First-principles data

At the DFT-r2SCAN level, icosahedral boron arsenide (B6As) shows a formation energy from the elements of -0.2 eV per atom.

According to DFT-r2SCAN, La5Rh3 [I-4] has a formation energy from the elements of -0.7 eV per atom.

According to DFT-r2SCAN, FeNi6Cu [Fm-3m, cubic] has a formation energy from the elements of 0.0 eV per atom.

At the r2SCAN+D4 level, Cd2Te3Br4 [P-3m1, trigonal] shows a formation energy from the elements of -0.7 eV per atom.

At the DFT-PBEsol level, Nb3Sb [Pm-3n] shows a formation energy from the elements of -0.3 eV per atom.

At the DFT-r2SCAN level, YMgSeS [Cmcm, orthorhombic] shows a formation energy from the elements of -1.7 eV per atom.

According to r2SCAN+rVV10, RbTlSe [R3m] has a formation energy from the elements of -0.8 eV per atom.

According to DFT-r2SCAN, NaGeTe2 [P2/m, monoclinic] has a formation energy from the elements of -0.5 eV per atom.